Calculated properties

## FePb3S4 (Cmmm, orthorhombic)
SevenNet-0 (machine-learned potential) results
lowest zone-center optical phonon frequency (negative if imaginary): -98.34 cm^-1